{"compound": "tetragonal Cu3Al", "space_group": "#139", "method": "vdW-DF3-opt2", "remark": "doubtful: it includes the strain energy of another functional's geometry", "ΔH_f [eV per atom]": -0.2, "measured": "Cu3Al (phase not stated): formation enthalpy -16.8 kcal/mol (298 K)"}